stannite Cu2CdGeSe4, neutral Cu monovacancy, Cu-rich / r²SCAN / formation energy of the unrelaxed defect: 0.48 eV
parakeldyshite (Na2ZrSi2O7) (space group P-1), (011) surface, ending in Na over O, from the bulk band edges / r²SCAN / electron affinity (EA): 1.0 eV
skutterudite IrP3(110), outermost layer a half layer of P, subsurface 2 P, from the bulk band edges / r²SCAN / E_vac − E_VBM: 4.4 eV
Na2AuSb (space group Cmcm), interstitial Na / r²SCAN+rVV10 with HSE06 band edges / (0/+1) charge transition level above the VBM: 0.66 eV / (0/+1) charge transition level below the CBM: 0.01 eV
Ce2IrIn8 (space group P4/mmm), (100) surface, ending in Ce2IrIn3 over 5 In / r²SCAN / work function Φ: 3.5 eV
tetragonal CaMg3SiN4 (space group I4_1/a, No. 88), Al substituting for Mg, site 16f at 0.03 0.09 0.56 / HSE06 / (0/+1) charge transition level above the VBM: 3.54 eV / (0/+1) charge transition level below the CBM: 0.17 eV / (-1/0) charge transition level above the VBM: 3.69 eV / (-1/0) charge transition level below the CBM: 0.01 eV
L10 MnAl, Cu at infinite dilution / r²SCAN (remark: it replaces Mn; with a chemical potential of -0.49 eV for the replaced atom) / E_sol relative to the pure solute element: -0.13 eV
TiO2-II (space group Pbcn, No. 60), S substituting for O / r²SCAN with HSE06 band edges (remark: further charges may be stable) / full width at half maximum of the emission band at 300 K for electron capture at charge +1: 0.54 eV
monoclinic SrBi2O4(100) (space group C2/m, No. 12), outermost layer Bi, subsurface 2 O, from the bulk band edges / r²SCAN+rVV10 / electron affinity (EA): 1.7 eV
rhombohedral Ba2Rh2Zn (space group R-3m, No. 166) / r²SCAN+rVV10 / calculated band gap of the monolayer: 0.00 eV
orthorhombic BaNi2Ge2(110) (space group Pnma, No. 62), outermost layer Ge, subsurface Ba / r²SCAN / work function Φ: 3.8 eV
piemontite (Ca2MnAl2Si3O12(OH)), (001) slab, outermost layer a half layer of Al, subsurface CaO, from the bulk band edges / HSE06 / electron affinity (EA): 3.3 eV
Ag2MgGeS4 (space group Pmn21), (010) surface, ending in Ag2S2 over GeS / r²SCAN / surface relaxation Δz of the outer Ag atoms (relative to the slab center, outward positive): -0.51 Å / surface relaxation Δz of the outer S atoms (relative to the slab center, outward positive): 0.12 Å
monoclinic Na2Te2O5 (space group C2/c, No. 15), Co substituting for Te, site 8f at 0.06 0.5 0.18 / r²SCAN with HSE06 band edges / (0/+1) charge transition level above the VBM: 0.54 eV / (0/+1) charge transition level below the CBM: 3.55 eV / (-1/0) charge transition level above the VBM: 1.23 eV / (-1/0) charge transition level below the CBM: 2.86 eV / (-2/-1) charge transition level above the VBM: 2.70 eV / (-2/-1) charge transition level below the CBM: 1.39 eV
Bi3SbS6 (space group P21/m) / HSE06 / calculated band gap of the monolayer: 1.75 eV
Heusler Co2ZrSn(110), outermost layer Co2ZrSn, subsurface Co2ZrSn / r²SCAN / direction-averaged surface stress (tensile positive): 2.2 N/m
dehydroxylated pyrophyllite (Al2Si4O11) (space group P-1, No. 2), native O interstitial, in the growth that favours it most / r²SCAN+rVV10 with HSE06 band edges (remark: further charges may be stable) / formation energy ΔE_f with the Fermi level at the center of the bandgap: 1.02 eV
hexagonal SrAgP (space group P6_3/mmc, No. 194), Sr antisite on the Ag site, in the growth that favours it most / r²SCAN with HSE06 band edges / defect formation energy ΔH_D,q (q = +1, E_F = E_V): 1.55 eV / defect formation energy ΔH_D,q (q = 0, E_F = E_V): 2.44 eV
La3AgGeS7 (space group P63), (10-10) surface, ending in S over S and La / r²SCAN / height of occupied surface states above the valence-band maximum (VBM): 0.21 eV / direction-averaged surface stress (tensile positive): 0.6 N/m
wurtzite ZnO, pair made of Si substituting for Zn and Cu substituting for Zn / r²SCAN / lowest energy found at a separation of 4.56 Å relative to the nearest-neighbor pair (charge state +1): 0.42 eV
V0.5Ti0.5Al3 (space group I4/mmm, No. 139), disordered solid solution / r²SCAN / average titanium–aluminum nearest-neighbour (NN) separation: 2.79 Å / average vanadium–aluminum nearest-neighbour (NN) separation: 2.76 Å
orthorhombic ZnInON(010) (space group Pmc2_1, No. 26), outermost layer InO, subsurface ZnN, from the bulk band edges / HSE06 / E_vac − E_VBM: 5.7 eV
monoclinic HfO2 (space group P21/c), S on O's site next to a vacancy of O / PBE0 (remark: a level of S_O–v_O may be missing) / metastable (-1/0) charge transition level above the VBM: 5.76 eV / metastable (-2/-1) charge transition level above the VBM: 5.76 eV
orthorhombic-I ZrO2, S substituting for O, site 8c at 0.13 0.71 0.37 / HSE06 (remark: further charges may be stable) / (+2/+4) charge transition level above the VBM: 1.74 eV / (+2/+4) charge transition level below the CBM: 3.63 eV / (0/+2) charge transition level above the VBM: 1.98 eV / (0/+2) charge transition level below the CBM: 3.39 eV